First-principles data

Compound & Symmetry & System & Functional & Remark & Result \\
\hline
CaCo4As2 & P42/mnm & (001) surface, 9.0 Å film & MACE-MPA-0 (machine-learned potential) & - & surface energy σ 1.56 J/m² \\
(001)-oriented Al1 Y2 surface & Pnma & 9.4 Å film & PBEsol & - & surface energy σ 1.36 J/m² \\
At1 Na1 O6 Sr2 & Fm-3m & - & PBEsol & - & bulk modulus B 85 GPa \\
(11-20)-oriented ordered Cd$_{0.8}$Hg$_{0.2}$S$_{0.4}$Se$_{0.6}$ surface & R3m & 8.5 Å film & HSE12 & - & calculated energy gap 2.39 eV \\
Au2 Bi1 In2 & Cmc2$_{1}$ & - & r2SCAN & - & average volume per atom 23.9 Å³/atom \\
Al1 As1 B3 N3 & Pm & neutral V$_{\mathrm{N}}$ (site 1 of 3), 32-atom cell & MS-B86bl & - & average DOS within approximately ±0.4 eV of the Fermi level 0.117 states/eV per atom \\
Ca2 Pd1 & P31m & Ni$_{\mathrm{Pd}}$ (site 2 of 2), 1 in 9 & r2SCAN+rVV10 & - & average DOS within approximately ±0.4 eV of the Fermi level 0.464 states/eV per atom \\
Ca1 Ni2 Zn3 & P6/mmm & - & LDA & doubtful & average DOS within approximately ±0.4 eV of the Fermi level 0.462 states/eV per atom \\
(110)-oriented Au2 Mg3 Zr1 surface & Pmc2$_{1}$ & 12.1 Å film & r2SCAN & doubtful: it includes the strain energy of another functional's geometry & surface energy σ 1.30 J/m² \\
Ag2 Cd1 S4 Sn1 & Pm & neutral Ag$_{\mathrm{i}}$, 32-atom cell, from the pure elements & LDA & - & formation enthalpy 0.68 eV \\
As1 Ga1 Pt5 & P4/mmm & Sn$_{\mathrm{As}}$, 1 in 4 & HSE06 & - & substitution energy E$_{sub}$ 0.30 eV \\
Pt4Zn3Ga & I4/mmm & (100) surface, 4.0 Å film & HSE06 & doubtful: it includes the strain energy of another functional's geometry & surface energy σ 1.62 J/m² \\
calcium fluorotitanate (CaTiF$_{6}$) & Fm-3m & (001) surface plane, 12.3 Å film & LDA & - & calculated lowest direct band-gap energy E$_{dir}$ 4.735 eV \\
ordered Zr$_{0.5}$Ti$_{0.5}$MoSi$_{2}$ & Pmm2 & - & r2SCAN & - & average DOS within approximately ±0.4 eV of the Fermi level 0.617 states/eV per atom \\
(11-20)-oriented C1 N1 Nb2 surface & P6$_{3}$/mmc & 4.7 Å film & r2SCAN+SOC & doubtful: it includes the strain energy of another functional's geometry & surface energy σ 2.64 J/m² \\
CsKZnSn & Ama2 & - & LDA & doubtful: it includes the strain energy of another functional's geometry & E$_{f}$ -0.15 eV atom⁻¹ \\
InAl3N4 & R3m & Ga substituting for Al (site 1 of 3), 1 in 12 & RS-DDH & - & calculated widest DOS gap near the Fermi level E$_{F}$ 2.792 eV; calculated HOMO-LUMO gap 2.792 eV \\
Ga2 S2 Te1 & I4$_{1}$md & Rh$_{\mathrm{Ga}}$, 1 in 16 & r2SCAN & - & unit-cell parameter a 7.234 angstrom; length of lattice vector c 10.05 angstrom; mean distance between the dopant and its 4 nearest neighbours 2.421 angstrom; volumetric strain based on volume per atom 0.871 % \\
(010)-oriented Al1 Ta3 surface & Cmcm & 9.5 Å film & r2SCAN & - & average DOS within approximately ±0.2 eV of the Fermi level 0.811 states/eV per atom \\
Hf2IrPd & C2/m & - & r2SCAN & - & average volume per atom 18.2 Å³/atom \\
As3 Fe2 Zr4 & Amm2 & - & r2SCAN & - & average DOS within approximately ±0.4 eV of the Fermi level 0.567 states/eV per atom; spin polarisation of the electronic states near the Fermi level -30.68 %; Hill-averaged shear modulus G$_{H}$ 76.03 GPa; aggregate Young's modulus Y (VRH) 192.4 GPa; largest local magnetic moment (spin contribution) 2.459 Bohr magnetons; ν$_{H}$ 0.265 \\
tantalum metal (Ta) & Im-3m & Y$_{\mathrm{Ta}}$, 1 in 32 & r2SCAN & - & unit-cell parameter a 3.320 angstrom; mean distance between the dopant and its 8 nearest neighbours 2.963 angstrom; volumetric strain based on volume per atom 1.303 % \\
O4 Sn1 V1 & Cmmm & - & HSE06 & - & unit-cell parameter a 6.456 angstrom; unit-cell parameter b 6.506 angstrom; length of lattice vector c 3.089 angstrom; ρ 5.981 g cm⁻³; average nearest-neighbor distance 1.936 angstrom; average nearest-neighbor distance around V (CN = 6) 1.935 angstrom \\
YPt2In & P21/m & (010) surface, 8.7 Å film & SOGGA & - & work function φ 4.12 eV \\
MoCoGe & Pnma & (001) surface, 6.9 Å film & SevenNet-l3i5 (machine-learned potential) & - & surface energy σ 1.99 J/m² \\
(001)-oriented Co3 Si1 surface & Cmcm & 7.3 Å film & r2SCAN & - & surface energy σ 2.37 J/m² \\
Re2SeTe3 & #2 & neutral interstitial oxygen atom, 36-atom cell, chemical potentials of the pure elements & PBEsol & doubtful: it includes the strain energy of another functional's geometry & formation enthalpy -0.39 eV \\
Cu1 Ir2 Si3 Sr2 & Amm2 & neutral O$_{\mathrm{i}}$, 32-atom cell, from the pure elements & r2SCAN & - & formation enthalpy -3.47 eV \\
(11-20)-oriented anti-CdCl2-type cesium monoxide surface & R-3m & 8.3 Å film & SevenNet-l3i5 (machine-learned potential) & - & surface energy σ 0.20 J/m² \\
Ca2Pd4SnGe3 & C222 & Al substituting for Ge (4-fold site), 1 in 9 & r2SCAN & - & unit-cell parameter a 6.050 angstrom; unit-cell parameter b 6.055 angstrom; length of lattice vector c 10.65 angstrom; mean distance between the dopant and its 4 nearest neighbours 2.630 angstrom; volumetric strain based on volume per atom -0.225 % \\
La2AuIn8 & P4/mmm & - & OFR2 & - & average DOS within approximately ±0.4 eV of the Fermi level 0.449 states/eV per atom \\
Au1 Cu5 & Cmmm & - & r2SCAN+SOC & - & average volume per atom 12.5 Å³/atom \\